compound & symmetry & case & method & result \\
\hline
PtPd3Ni4 intermetallic & I4/mmm & (001) in-plane biaxial strain of -3% & SevenNet-l3i5 (machine-learned potential) & energy difference ΔE with respect to the unstrained lattice 14.57 meV/atom; direction-averaged in-plane stress σ_ip (positive for tension) -6.193 GPa \\
AgGa2PSe2 & I-4m2 & (001) in-plane biaxial strain of +1% & MACE-MPA-0 (machine-learned potential) & energy difference ΔE with respect to the unstrained lattice 0.999 meV/atom; direction-averaged in-plane stress σ_ip (positive for tension) 0.659 GPa \\
RhPt8 intermetallic & I4/mmm & +1.5% [001] uniaxial strain, lateral dimensions fixed & MACE-MPA-0 (machine-learned potential) & energy difference ΔE with respect to the unstrained lattice 3.127 meV/atom; axial stress under uniaxial loading (tensile positive) 4.220 GPa \\
Hf3ZrO8 & I-42m & -1% biaxial strain in the (001) plane & r2SCAN & energy difference ΔE with respect to the unstrained lattice 4.255 meV/atom; direction-averaged in-plane stress σ_ip (positive for tension) -6.209 GPa \\
Ag2HgSiS3Te & Cm & (010) in-plane biaxial strain of +1% & r2SCAN & energy difference ΔE with respect to the unstrained lattice 1.253 meV/atom; direction-averaged in-plane stress σ_ip (positive for tension) 0.854 GPa \\
tetragonal W5Si3 & - & (110) in-plane biaxial strain of +0.8% & SevenNet-l3i5 (machine-learned potential) & energy difference ΔE with respect to the unstrained lattice 2.227 meV/atom; direction-averaged in-plane stress σ_ip (positive for tension) 3.027 GPa \\
ordered MnP0.25As0.75 & Pm & +2.4% [001] uniaxial strain & MACE-MPA-0 (machine-learned potential) & energy difference ΔE with respect to the unstrained lattice 4.691 meV/atom; axial stress under uniaxial loading (tensile positive) 4.496 GPa \\
L12-ordered Au3Cu & - & (111) in-plane biaxial strain of -1% & EAM (force field) & energy difference ΔE with respect to the unstrained lattice 2.291 meV/atom; direction-averaged in-plane stress σ_ip (positive for tension) -2.447 GPa \\
hexagonal La2O2S & P-3m1 & (0001) in-plane biaxial strain of +1.5% & MACE-MPA-0 (machine-learned potential) & energy difference ΔE with respect to the unstrained lattice 4.200 meV/atom; direction-averaged in-plane stress σ_ip (positive for tension) 2.188 GPa \\
Y2Mn3FeSi4 & P-4m2 & +1.5% shear strain between [001] and [110] & PET-OMat-S (machine-learned potential) & energy difference ΔE with respect to the unstrained lattice 0.939 meV/atom; shear component of the stress tensor 1.278 GPa \\
o-HfO2 & Pca21 & -2.25% [001] uniaxial strain & PET-OMat-S+D3(BJ) (machine-learned potential) & energy difference ΔE with respect to the unstrained lattice 5.903 meV/atom; axial stress under uniaxial loading (tensile positive) -7.509 GPa \\
ordered Ta0.5Nb0.5N & Imm2 & (001) in-plane biaxial strain of +0.8% & PET-MAD-S 1.6 (machine-learned potential) & energy difference ΔE with respect to the unstrained lattice 2.710 meV/atom; direction-averaged in-plane stress σ_ip (positive for tension) 4.952 GPa \\